{"compound": "MgPd7Sb2As2", "space_group": "I4/mmm", "method": "r2SCAN", "reflectance (450 nm) [%]": 63, "reflectance (550 nm) [%]": 67, "reflectance (633 nm) [%]": 66, "reflectance (650 nm) [%]": 65}
{"compound": "Co5Al4Si", "space_group": "P4/mmm", "method": "r2SCAN", "reflectance (450 nm) [%]": 40, "reflectance (550 nm) [%]": 44, "reflectance (633 nm) [%]": 44, "reflectance (650 nm) [%]": 44}
{"compound": "Rb2Pb2PaS6", "space_group": "C2/m", "method": "r2SCAN+rVV10", "reflectance (450 nm) [%]": 24, "reflectance (550 nm) [%]": 20, "reflectance (633 nm) [%]": 17, "reflectance (650 nm) [%]": 16}
{"compound": "Ta3Ru", "space_group": "Cmcm", "method": "r2SCAN", "reflectance (450 nm) [%]": 61, "reflectance (550 nm) [%]": 63, "reflectance (633 nm) [%]": 65, "reflectance (650 nm) [%]": 65}
{"compound": "ScAgAu4", "space_group": "C2/m", "method": "r2SCAN", "reflectance (450 nm) [%]": 39, "reflectance (550 nm) [%]": 46, "reflectance (633 nm) [%]": 54, "reflectance (650 nm) [%]": 56}
{"compound": "CaMg12Zn5", "space_group": "Immm", "method": "r2SCAN", "reflectance (450 nm) [%]": 82, "reflectance (550 nm) [%]": 81, "reflectance (633 nm) [%]": 82, "reflectance (650 nm) [%]": 82}
{"compound": "Ta2NbZn", "space_group": "P21/m", "method": "r2SCAN", "reflectance (450 nm) [%]": 50, "reflectance (550 nm) [%]": 52, "reflectance (633 nm) [%]": 58, "reflectance (650 nm) [%]": 59}
{"compound": "TiW3", "space_group": "P4/mmm", "method": "r2SCAN", "reflectance (450 nm) [%]": 52, "reflectance (550 nm) [%]": 56, "reflectance (633 nm) [%]": 59, "reflectance (650 nm) [%]": 58}
{"compound": "Ba5PdAu4", "space_group": "P4/mmm", "method": "r2SCAN", "reflectance (450 nm) [%]": 37, "reflectance (550 nm) [%]": 40, "reflectance (633 nm) [%]": 40, "reflectance (650 nm) [%]": 40}
{"compound": "CaRh3Sn2", "space_group": "P6mm", "method": "r2SCAN", "reflectance (450 nm) [%]": 48, "reflectance (550 nm) [%]": 52, "reflectance (633 nm) [%]": 65, "reflectance (650 nm) [%]": 66}
{"compound": "Sc3Cu4Sn2", "space_group": "P-62m", "method": "r2SCAN", "reflectance (450 nm) [%]": 46, "reflectance (550 nm) [%]": 50, "reflectance (633 nm) [%]": 52, "reflectance (650 nm) [%]": 53}
{"compound": "Ag8Se", "space_group": "I4/mmm", "method": "r2SCAN", "reflectance (450 nm) [%]": 56, "reflectance (550 nm) [%]": 63, "reflectance (633 nm) [%]": 61, "reflectance (650 nm) [%]": 62}
{"compound": "TiTaW2", "space_group": "F-43m", "method": "r2SCAN", "reflectance (450 nm) [%]": 49, "reflectance (550 nm) [%]": 52, "reflectance (633 nm) [%]": 50, "reflectance (650 nm) [%]": 49}
{"compound": "Ni4GaAl3", "space_group": "P4/mmm", "method": "r2SCAN", "reflectance (450 nm) [%]": 46, "reflectance (550 nm) [%]": 37, "reflectance (633 nm) [%]": 32, "reflectance (650 nm) [%]": 33}
{"compound": "Mg3Ir4Al7", "space_group": "C2/m", "method": "r2SCAN", "reflectance (450 nm) [%]": 40, "reflectance (550 nm) [%]": 41, "reflectance (633 nm) [%]": 46, "reflectance (650 nm) [%]": 49}
{"compound": "LiSmCu2P2", "space_group": "P-3m1", "method": "r2SCAN", "reflectance (450 nm) [%]": 42, "reflectance (550 nm) [%]": 41, "reflectance (633 nm) [%]": 43, "reflectance (650 nm) [%]": 43}